AuC<sub>2</sub>Ta<sub>3</sub> (P6<sub>3</sub>/mmc) by r2SCAN meta-GGA -> shortest Ta–C bond length 2.14 Å, shortest Ta–Au bond length 2.89 Å